{"formula": "MFM capacitor at V = 0 (film: Pca21 Hf0.5Zr0.5O2 (111), both electrodes: Ru (0001))", "case": "6 cation planes thick, ordered alloy, hcp Ru strained to fit the film, abrupt single-domain model, polarization counted from cubic fluorite, with Nb in place of all the outermost cations and 1/2 O added for each outermost cation at its top interface, at the bottom electrode", "xc": "LDA on r2SCAN+rVV10 geometries", "remark": "the same calculation in r2SCAN+rVV10 missed its lab check; includes any change in the interface's bonding", "electron barrier with polarization pointing away from the electrode minus that with it pointing toward the electrode [eV]": -0.10}
{"formula": "a shorted capacitor of polar (Pca21) Hf0.5Zr0.5O2 (001) between Mo(110) electrodes", "case": "8 cation planes thick, ordered alloy, bcc Mo strained to fit the film, abrupt single-domain model, polarization counted from cubic fluorite, with Ti in place of all the outermost cations at its top interface, at the bottom electrode", "xc": "RPBE on r2SCAN+rVV10 geometries", "remark": "the same calculation in r2SCAN+rVV10 missed its lab check; includes any change in the interface's bonding", "electron barrier with polarization pointing away from the electrode minus that with it pointing toward the electrode [eV]": 0.24}
{"formula": "shorted MIM structure with nickel-terminated NiAl(001) plates and a (001)-oriented P4mm BaTiO3 insulator", "case": "17 cation planes thick, ending in BaO, CsCl-type NiAl strained to fit the film, abrupt single-domain model", "xc": "r2SCAN+rVV10", "remark": "this method missed its lab check; includes any change in the interface's bonding", "electron barrier with polarization pointing away from the electrode minus that with it pointing toward the electrode [eV]": 0.23, "switching-induced shift of the electron injection barrier, extrapolated to a thick film (P away from minus toward the electrode) [eV]": 0.25, "λ_eff [Å]": 0.032}
{"formula": "polar Pca2_1 ZrO2(111) slab between the W faces of two WN(0001) electrodes shorted together", "case": "6 cation planes thick, NiAs-type WN strained to fit the film, abrupt single-domain model, polarization counted from cubic fluorite", "xc": "LDA on r2SCAN+rVV10 geometries", "remark": "the same calculation in r2SCAN+rVV10 missed its lab check; includes any change in the interface's bonding", "electron barrier with polarization pointing away from the electrode minus that with it pointing toward the electrode [eV]": -0.54}
{"formula": "wurtzite-phase GaN(0001) film with top and bottom CoAl(110) electrodes shorted together", "case": "8 cation planes thick, CsCl-type CoAl strained to fit the film, abrupt single-domain model", "xc": "LDA on r2SCAN+rVV10 geometries", "remark": "the same calculation in r2SCAN+rVV10 missed its lab check; sensitive to spin; includes any change in the interface's bonding", "electron barrier with polarization pointing away from the electrode minus that with it pointing toward the electrode [eV]": -0.74}
{"formula": "a shorted capacitor of polar (Pca21) Hf0.5Zr0.5O2 (001) between W(110) electrodes", "case": "8 cation planes thick, ordered alloy, bcc W strained to fit the film, abrupt single-domain model, polarization counted from cubic fluorite, with Nb in place of all the outermost cations and 1/2 O added for each outermost cation at its top interface, at the top electrode", "xc": "r2SCAN+rVV10", "remark": "this method missed its lab check; includes any change in the interface's bonding", "electron barrier with polarization pointing away from the electrode minus that with it pointing toward the electrode [eV]": 0.20, "switching-induced shift of the electron injection barrier, extrapolated to a thick film (P away from minus toward the electrode) [eV]": 0.19, "λ_eff [Å]": 0.015}
{"formula": "wurtzite Al0.67Sc0.33N(0001) capacitor with short-circuited Pt(001) electrodes", "case": "8 cation planes thick, ordered alloy with zigzag chains of the rarer cation, fcc Pt strained to fit the film, abrupt single-domain model", "xc": "TASK on r2SCAN+rVV10 geometries", "remark": "the same calculation in r2SCAN+rVV10 missed its lab check; the electrode is strained by up to 5.8%; includes any change in the interface's bonding", "electron barrier with polarization pointing away from the electrode minus that with it pointing toward the electrode [eV]": -0.21}
{"formula": "short-circuited capacitor of tetragonal P4mm BaTiO3(001) with O-terminated RuO2(110) electrodes", "case": "11 cation planes thick, ending in TiO2, rutile RuO2 strained to fit the film, abrupt single-domain model", "xc": "LDA on r2SCAN+rVV10 geometries", "remark": "the same calculation in r2SCAN+rVV10 missed its lab check; sensitive to spin; includes any change in the interface's bonding", "electron barrier with polarization pointing away from the electrode minus that with it pointing toward the electrode [eV]": 0.04}
{"formula": "hexagonal wurtzite Al0.67Sc0.33N(0001) slab between the Ti-terminated (111) surfaces of two TiN electrodes shorted together", "case": "8 cation planes thick, ordered alloy with zigzag chains of the rarer cation, at -1% biaxial strain, rock-salt TiN strained to fit the film, abrupt single-domain model", "xc": "RPBE on r2SCAN+rVV10 geometries", "remark": "the same calculation in r2SCAN+rVV10 missed its lab check; the electrode is strained by up to 6.5%; includes any change in the interface's bonding", "electron barrier with polarization pointing away from the electrode minus that with it pointing toward the electrode [eV]": -1.04}
{"formula": "tetragonal (P4mm) BaTiO3(001) sandwiched between SrO-terminated SrRuO3(001) electrodes under short-circuit conditions", "case": "17 cation planes thick, ending in TiO2, at -2.2% biaxial strain, cubic perovskite SrRuO3 strained to fit the film, abrupt single-domain model", "xc": "PBEsol on r2SCAN+rVV10 geometries", "remark": "the same calculation in r2SCAN+rVV10 missed its lab check; sensitive to spin; a band edge is near the Fermi level in r2SCAN+rVV10, so carriers may spill into the film; includes any change in the interface's bonding", "electron barrier with polarization pointing away from the electrode minus that with it pointing toward the electrode [eV]": 1.14}
{"formula": "polar Pca2_1 HfO2(001) slab between the B faces of two TiB2(0001) electrodes shorted together", "case": "8 cation planes thick, AlB2-type TiB2 strained to fit the film, abrupt single-domain model, polarization counted from cubic fluorite", "xc": "r2SCAN+rVV10", "remark": "this method missed its lab check; includes any change in the interface's bonding", "electron barrier with polarization pointing away from the electrode minus that with it pointing toward the electrode [eV]": -0.51, "switching-induced shift of the electron injection barrier, extrapolated to a thick film (P away from minus toward the electrode) [eV]": -0.43, "λ_eff [Å]": -0.035}
{"formula": "hexagonal wurtzite Al0.67Sc0.33N(0001) slab between the C-terminated (111) surfaces of two TiC electrodes shorted together", "case": "8 cation planes thick, ordered alloy with zigzag chains of the rarer cation, rock-salt TiC strained to fit the film, single domain", "xc": "PBEsol on r2SCAN+rVV10 geometries", "remark": "the same calculation in r2SCAN+rVV10 missed its lab check; the electrode is strained by up to 7.1%; an electrode reconstructed; an interface reacted; a band edge is near the Fermi level in r2SCAN+rVV10, so carriers may spill into the film; includes any change in the interface's bonding", "electron barrier with polarization pointing away from the electrode minus that with it pointing toward the electrode [eV]": 1.36}
{"formula": "a shorted capacitor of tetragonal (P4mm) BaTiO3 (001) between MoO2-ended SrMoO3(001) electrodes", "case": "17 cation planes thick, ending in BaO, cubic perovskite SrMoO3 strained to fit the film, abrupt single-domain model", "xc": "spin-polarized r2SCAN+rVV10 on geometries relaxed without spin", "remark": "the same calculation in r2SCAN+rVV10 missed its lab check; carriers spilled into the film in r2SCAN+rVV10, so barriers and fields reflect a pinned band edge, not the interface; includes any change in the interface's bonding", "electron barrier with polarization pointing away from the electrode minus that with it pointing toward the electrode [eV]": 0.43}
{"formula": "a shorted capacitor of tetragonal (P4mm) PbTiO3 (001) between SrO-ended SrRuO3(001) electrodes", "case": "25 cation planes thick, ending in TiO2, cubic perovskite SrRuO3 strained to fit the film, abrupt single-domain model", "xc": "RPBE on r2SCAN+rVV10 geometries", "remark": "the same calculation in r2SCAN+rVV10 missed its lab check; sensitive to spin; carriers spilled into the film in r2SCAN+rVV10, so barriers and fields reflect a pinned band edge, not the interface; includes any change in the interface's bonding", "electron barrier with polarization pointing away from the electrode minus that with it pointing toward the electrode [eV]": 1.74}
{"formula": "hexagonal wurtzite Al0.75Y0.25N(0001) slab between the N-terminated (111) surfaces of two TaN electrodes shorted together", "case": "8 cation planes thick, ordered alloy with zigzag chains of the rarer cation, rock-salt TaN strained to fit the film, abrupt single-domain model", "xc": "r2SCAN+rVV10", "remark": "this method missed its lab check; the electrode is strained by up to 7.8%; an electrode reconstructed; includes any change in the interface's bonding", "electron barrier with polarization pointing away from the electrode minus that with it pointing toward the electrode [eV]": -0.31, "switching-induced shift of the electron injection barrier, extrapolated to a thick film (P away from minus toward the electrode) [eV]": -0.30, "λ_eff [Å]": -0.012}
{"formula": "a shorted capacitor of wurtzite Al0.67Sc0.33N (0001) between Al(111) electrodes", "case": "8 cation planes thick, ordered alloy with zigzag chains of the rarer cation, fcc Al strained to fit the film, abrupt single-domain model, with 1 N removed and 1 O added for each outermost cation at its top interface, at the bottom electrode", "xc": "r2SCAN+rVV10", "remark": "this method missed its lab check; an electrode reconstructed; carriers spilled into the film in r2SCAN+rVV10, so barriers and fields reflect a pinned band edge, not the interface; includes any change in the interface's bonding", "electron barrier with polarization pointing away from the electrode minus that with it pointing toward the electrode [eV]": -0.45, "switching-induced shift of the electron injection barrier, extrapolated to a thick film (P away from minus toward the electrode) [eV]": -0.46, "λ_eff [Å]": -0.019}